Computed values

Task: estimate the HSE06 on r2SCAN geometries result for an O atom (bonded to 2 In and 1 Ga; 3.56 Å from the defect) at interstitial H (charge -1; as a hydroxyl; nearest metals Zn at 2.6 Å, In at 2.6 Å, In at 2.7 Å, Ga at 3.0 Å and In at 3.4 Å) in a-InGaZnO4 (cooling rate 270 K/ps) (remark: such values missed their lab check; a learned potential made the glass; metals trap two of the electrons, and in HSE06 such forms are almost never as stable as charge +1).
Answer: C_Q (e²qQ/h) of ¹⁷O 5.85 MHz

Q: What does HSE06 on r2SCAN geometries give for an O atom (bonded to 2 In, 1 Ga and 1 Zn; 3.60 Å from the defect) at an O vacancy (charge +2; the missing O was bonded to 3 In; nearest metals In at 2.3 Å, In at 2.5 Å, In at 3.0 Å, In at 3.2 Å and In at 3.3 Å) in amorphous In-Ga-Zn oxide (In:Ga:Zn = 5:1:6) (remark: such values missed their lab check; a learned potential made the glass; includes a lasting rearrangement of the glass)?
A: The C_Q (e²qQ/h) of ¹⁷O is 1.73 MHz.

Task: estimate the r2SCAN meta-GGA result for an O atom (bonded to 1 In and 2 Zn; to 1 In and 3 Zn without the defect; 2.32 Å from the defect) at an O vacancy (charge +2; the missing O was bonded to 2 In, 1 Ga and 1 Zn; nearest metals Zn at 1.8 Å, Ga at 2.5 Å, In at 2.6 Å, In at 2.7 Å and Zn at 3.5 Å) in amorphous indium gallium zinc oxide with an atomic ratio of In:Ga:Zn = 4:2:3 (remark: such values missed their lab check; a learned potential made the glass; the structure isn't a minimum in HSE06).
Answer: C_Q (e²qQ/h) of ¹⁷O 4.34 MHz and quadrupolar asymmetry parameter ηQ 0.31

Task: estimate the r2SCAN meta-GGA result for an O atom (bonded to 1 Ga and 3 Zn; 2.38 Å from the defect) at an O vacancy (charge +2; the missing O was bonded to 1 Ga and 3 Zn; nearest metals Zn at 2.1 Å, Zn at 2.4 Å, Ga at 2.5 Å, Ga at 2.9 Å and Zn at 3.2 Å) in amorphous indium gallium zinc oxide with an atomic ratio of In:Ga:Zn = 1:3:6 (remark: such values missed their lab check; a learned potential made the glass; the structure isn't a minimum in HSE06; includes a lasting rearrangement of the glass).
Answer: C_Q (e²qQ/h) of ¹⁷O 2.14 MHz and quadrupolar asymmetry parameter ηQ 0.81

Q: What does LAK on r2SCAN geometries give for an O atom (bonded to 2 Ga and 1 Zn; 3.62 Å from the defect) at an O vacancy holding two H (charge +2; as one H on metal and a hydroxyl; the missing O was bonded to 2 Ga and 1 Zn; nearest metals Ga at 1.9 Å, Ga at 2.0 Å, Zn at 2.9 Å, Ga at 3.3 Å and Ga at 3.3 Å) in amorphous In-Ga-Zn oxide (In:Ga:Zn = 1:3:2) (remark: such values missed their lab check; a learned potential made the glass)?
A: The C_Q (e²qQ/h) of ¹⁷O is 5.54 MHz.

Q: What does HSE06 on r2SCAN geometries give for an O atom (bonded to 1 In and 3 Zn; 3.40 Å from the defect) at an O vacancy holding one H (charge +1; as H on metal; the missing O was bonded to 3 In and 1 Zn; nearest metals Zn at 2.0 Å, In at 2.1 Å, In at 2.2 Å, In at 2.7 Å and Zn at 2.8 Å) in amorphous In-Zn oxide (In:Zn = 1:3) (remark: such values missed their lab check; a learned potential made the glass; the sign means little, as η is near 1)?
A: The C_Q (e²qQ/h) of ¹⁷O is -2.20 MHz.

Q: What does HSE06 on r2SCAN geometries give for an O atom (bonded to 4 In at 2.14 to 2.36 Å) in amorphous In-Zn oxide (In:Zn = 1:1) (defect-free, quenched sample 1) (remark: such values missed their lab check; a learned potential made the glass)?
A: The C_Q (e²qQ/h) of ¹⁷O is 2.92 MHz.

Q: What does HSE06 on r2SCAN geometries give for an O atom (bonded to 4 In; 3.47 Å from the defect) at interstitial H (charge +1; as a hydroxyl; nearest metals In at 2.4 Å, In at 2.8 Å, In at 2.8 Å, In at 2.9 Å and Ga at 3.0 Å) in amorphous indium gallium zinc oxide with an atomic ratio of In:Ga:Zn = 4:1:1 (remark: such values missed their lab check; a learned potential made the glass)?
A: The C_Q (e²qQ/h) of ¹⁷O is -2.03 MHz.

Q: What does LAK on r2SCAN geometries give for an O atom (bonded to 2 In and 1 Ga; 3.91 Å from the defect) at interstitial H (charge -1; as H on metal; nearest metals In at 1.9 Å, In at 2.0 Å, In at 2.2 Å, Zn at 2.9 Å and Ga at 3.2 Å) in amorphous indium gallium zinc oxide with an atomic ratio of In:Ga:Zn = 2:2:1 (remark: such values missed their lab check; a learned potential made the glass; usually not the lowest form at this charge)?
A: The C_Q (e²qQ/h) of ¹⁷O is 5.66 MHz.

Task: estimate the r2SCAN meta-GGA result for an O atom (bonded to 3 Ga at 1.85 to 1.91 Å) in amorphous Ga2O3 (defect-free, melt-quenched sample 3) (remark: such values missed their lab check; a learned potential made the glass).
Answer: C_Q (e²qQ/h) of ¹⁷O 5.67 MHz and quadrupolar asymmetry parameter ηQ 0.58

Task: estimate the HSE06 on r2SCAN geometries result for an O atom (bonded to 2 Ga and 1 Zn at 1.83 to 1.96 Å) in gallium zinc oxide (amorphous, 1 Ga per 2 Zn) (defect-free, melt-quenched sample 2) (remark: such values missed their lab check; a learned potential made the glass).
Answer: C_Q (e²qQ/h) of ¹⁷O 6.04 MHz

Q: What does LAK on r2SCAN geometries give for an O atom (bonded to 3 In and 1 Zn; 3.63 Å from the defect) at an O vacancy (charge 0; the missing O was bonded to 4 In; nearest metals In at 1.7 Å, In at 1.9 Å, In at 2.4 Å, In at 2.7 Å and In at 3.6 Å) in amorphous indium gallium zinc oxide with an atomic ratio of In:Ga:Zn = 2:1:1 (remark: such values missed their lab check; a learned potential made the glass)?
A: The C_Q (e²qQ/h) of ¹⁷O is -3.60 MHz.

Q: What does LAK on r2SCAN geometries give for an O atom (bonded to 3 Zn; 3.08 Å from the defect) at interstitial H (charge -1; as H on metal; nearest metals Zn at 1.6 Å, Zn at 1.8 Å, Zn at 1.9 Å, Zn at 3.3 Å and Zn at 3.4 Å) in gallium zinc oxide (amorphous, 1 Ga per 5 Zn) (remark: such values missed their lab check; a learned potential made the glass; usually not the lowest form at this charge)?
A: The C_Q (e²qQ/h) of ¹⁷O is 4.17 MHz.

Q: What does r2SCAN meta-GGA give for an O atom (bonded to 2 In, 1 Ga and 1 Zn at 1.85 to 2.31 Å) in amorphous In-Ga-Zn oxide (In:Ga:Zn = 2:1:2) (defect-free, quenched sample 2) (remark: such values missed their lab check; a learned potential made the glass)?
A: The C_Q (e²qQ/h) of ¹⁷O is 2.77 MHz and the quadrupolar asymmetry parameter ηQ is 0.76.

Task: estimate the LAK on r2SCAN geometries result for an O atom (bonded to 3 In; to 4 In without the defect; 3.28 Å from the defect) at an O vacancy (charge 0; the missing O was bonded to 4 In; nearest metals In at 1.8 Å, In at 2.0 Å, In at 2.6 Å, In at 3.0 Å and In at 3.7 Å) in amorphous In2O3 (remark: such values missed their lab check; a learned potential made the glass; it may ionize in a larger cell).
Answer: C_Q (e²qQ/h) of ¹⁷O 3.80 MHz

Q: What does r2SCAN meta-GGA give for an O atom (bonded to 1 In, 1 Ga and 1 Zn; 2.97 Å from the defect) at an O vacancy holding one H (charge +1; as H on metal; the missing O was bonded to 2 In and 2 Zn; nearest metals Zn at 1.8 Å, In at 2.2 Å, Zn at 2.6 Å, In at 3.1 Å and Ga at 3.1 Å) in amorphous In-Ga-Zn oxide (In:Ga:Zn = 3:1:1) (remark: such values missed their lab check; a learned potential made the glass)?
A: The C_Q (e²qQ/h) of ¹⁷O is 4.37 MHz and the quadrupolar asymmetry parameter ηQ is 0.71.

Task: estimate the HSE06 on r2SCAN geometries result for an O atom (bonded to 3 In; 2.95 Å from the defect) at an O vacancy holding one H (charge +1; as H on metal; the missing O was bonded to 3 In; nearest metals In at 2.0 Å, In at 2.1 Å, In at 2.8 Å, In at 3.3 Å and In at 3.7 Å) in amorphous In-Zn oxide (In:Zn = 2:1) (remark: such values missed their lab check; a learned potential made the glass).
Answer: C_Q (e²qQ/h) of ¹⁷O -5.93 MHz

Task: estimate the HSE06 on r2SCAN geometries result for an O atom (bonded to 3 In; 2.97 Å from the defect) at an O vacancy holding one H (charge +1; as H on metal; the missing O was bonded to 1 In, 2 Ga and 1 Zn; nearest metals Ga at 1.8 Å, Ga at 2.1 Å, In at 2.2 Å, Zn at 2.4 Å and Zn at 3.6 Å) in amorphous indium gallium zinc oxide with an atomic ratio of In:Ga:Zn = 1:2:1 (remark: such values missed their lab check; a learned potential made the glass).
Answer: C_Q (e²qQ/h) of ¹⁷O 6.10 MHz

Q: What does r2SCAN meta-GGA give for an O atom (bonded to 2 Ga; 2.74 Å from the defect) at interstitial H (charge -1; as H on metal; nearest metals Ga at 1.6 Å, Ga at 2.5 Å, Ga at 2.8 Å, Ga at 3.0 Å and Ga at 3.3 Å) in gallium zinc oxide (amorphous, 5 Ga per 1 Zn) (remark: such values missed their lab check; a learned potential made the glass; usually not the lowest form at this charge; the sign means little, as η is near 1)?
A: The C_Q (e²qQ/h) of ¹⁷O is -5.26 MHz and the quadrupolar asymmetry parameter ηQ is 0.92.

Q: What does HSE06 on r2SCAN geometries give for an O atom (bonded to 1 In and 3 Zn; 3.99 Å from the defect) at interstitial H (charge -1; as H on metal; nearest metals Zn at 1.7 Å, In at 1.9 Å, Zn at 2.5 Å, In at 2.9 Å and Zn at 3.2 Å) in amorphous indium gallium zinc oxide with an atomic ratio of In:Ga:Zn = 1:1:4 (remark: such values missed their lab check; a learned potential made the glass; usually not the lowest form at this charge)?
A: The C_Q (e²qQ/h) of ¹⁷O is -1.03 MHz.

Task: estimate the r2SCAN meta-GGA result for an O atom (bonded to 2 In and 1 Zn; 2.72 Å from the defect) at an O vacancy (charge +2; the missing O was bonded to 2 In and 1 Zn; nearest metals Zn at 2.1 Å, In at 2.2 Å, In at 2.3 Å, In at 3.3 Å and Zn at 3.5 Å) in amorphous indium gallium zinc oxide with an atomic ratio of In:Ga:Zn = 2:1:3 (remark: such values missed their lab check; a learned potential made the glass).
Answer: C_Q (e²qQ/h) of ¹⁷O 5.83 MHz and quadrupolar asymmetry parameter ηQ 0.88

Q: What does HSE06 on r2SCAN geometries give for an O atom (bonded to 4 In; to 3 In without the defect; 3.56 Å from the defect) at an O vacancy (charge 0; the missing O was bonded to 2 In and 1 Zn; nearest metals In at 1.7 Å, In at 1.9 Å, Zn at 2.1 Å, In at 3.4 Å and In at 3.5 Å) in amorphous indium gallium zinc oxide with an atomic ratio of In:Ga:Zn = 10:1:1 (remark: such values missed their lab check; a learned potential made the glass; it may ionize in a larger cell)?
A: The C_Q (e²qQ/h) of ¹⁷O is 5.15 MHz.